Computed values

Task: estimate the LDA result for RhCu4Ag4 (I4/mmm) (remark: doubtful: it includes the strain energy of another functional's geometry).
Answer: alloy formation enthalpy from the I4/mmm parent compounds RhCu₈ and RhAg₈ 92.85 meV per atom